Simulation summary

With r2SCAN+rVV10, we obtain for TlSbTe$_2$ (thallium antimony telluride) [R$\bar{3}$m] a magnetic moment per atom of 0.00 μ_B/atom.

Calculations on Li$_2$Sr$_2$IF$_5$ [P4/nmm] with r²SCAN yield a formation energy from the elements of -3.43 eV/atom.

Calculations on RuTaO$_5$ [P2/m] with r²SCAN yield a mean atomic volume of 11.8 Å³/atom.

With r²SCAN, we obtain for Ag11Sb [C2/m] a bulk modulus B of 93 GPa.

Calculations on Al$_5$Rh$_3$O$_{12}$ [R3] with r²SCAN yield a mass per unit volume of 5.67 g cm⁻³, a formation energy ΔE$_{cp}$ relative to the most competing phases of 51 meV per atom and an energy of cohesion of 5.78 eV/atom.

Calculations on Ta$_3$NbNi$_{12}$ [P4/mmm] with r²SCAN yield a magnetic moment per atom of 0.00 μ_B/atom.

With r²SCAN, we obtain for Yb2Al47B98 [P6/m] a mean atomic volume of 8.6 Å³/atom.

With r2SCAN+U, we obtain for Fe$_9$O$_{14}$ [P2$_1$/c] a mass per unit volume of 5.18 g cm⁻³ and a formation energy ΔE$_{cp}$ relative to the most competing phases of 41 meV per atom.

With r²SCAN, we obtain for KZr$_2$Pt$_3$As$_3$(0001) [P3m1] an E$_{surf}$ of 0.50 J/m2.

Calculations on Mn$_5$GeB$_2$(103) [I4/mcm] with r²SCAN yield an E$_{surf}$ of 1.94 J/m2.

With r2SCAN+rVV10, we obtain for RuOsTe4 [P212121] a magnetic moment per atom of 0.00 μ_B/atom.

Calculations on NiIrGa2 [P4/mmm] with r²SCAN yield a mass per unit volume of 12.36 g cm⁻³, a formation energy ΔE$_{cp}$ relative to the most competing phases of 95 meV per atom, an energy of cohesion of 4.71 eV/atom and a D(E$_F$) of 0.51 per eV per atom.

Calculations on FePt$_3$Ga$_4$ [R3] with r²SCAN yield a mass per unit volume of 12.99 g cm⁻³, a formation energy ΔE$_{cp}$ relative to the most competing phases of 98 meV per atom, an energy of cohesion of 4.63 eV/atom and a D(E$_F$) of 0.30 per eV per atom.

With r²SCAN, we obtain for Cs$_6$PtGa$_4$S$_{10}$(100) [C2/m] an E$_{surf}$ of 0.18 J/m2.

Calculations on Mg$_4$CdTe$_5$ [Cm] with HSE06+D3 yield a magnetic moment per atom of 0.00 μ_B/atom.

Calculations on Zr$_2$GeSiSe$_2$ [P2$_1$/m] with r²SCAN yield a formation energy from the elements of -1.19 eV/atom.